First-principles data

r²SCAN run on alpha-quartz SiO2 in P3221, C on Si's site next to Mg on Si's site (remark: C_Si–Mg_Si can rearrange into a lower defect; the host may rearrange around Mg_Si(0)) finished: E_bind (C_Si^0 + Mg_Si^0 → (C_Si–Mg_Si)^0, energy cost of separating the pair) = 1.37 eV
HSE run on In0.111Bi1.889Se3 in R-3m, random solid solution finished: calculated Eg = 0.94 eV
r2SCAN+rVV10 with HSE06 band edges run on BaBr6Th in Pmma, Br vacancy defect, 2f position, fractional coordinates 0.25, 0.5, 0.04 (remark: further charges may be stable) finished: 0–0 transition energy for hole capture starting from charge state 0 = 3.22 eV, dFC (hole capture, initial charge state 0) = 0.58 eV, mean phonon energy Eph for capture of a hole by the 0 charge state = 18 meV, Huang–Rhys factor (lower bound) for hole capture in the 0 charge state = 32.6, ΔEb (classical, nonradiative hole capture, q = 0) = 3.02 eV, emission peak energy for radiative hole capture in charge state 0 = 2.65 eV
r2SCAN+rVV10 with HSE06 band edges run on In2Li2Se6Si in Cc, Al substituting for Si finished: unpaired-spin count for q = +1 = 0.00, unpaired-spin count for q = 0 = 1, unpaired-spin count for q = -1 = 0.00